r²SCAN gives Ti3Ni2Rh (P2/m) an average volume per atom of 14 Å³/atom. HSE06 predicts that K3CePu2O9 (Cm) has a calculated energy band gap of 2.2 eV.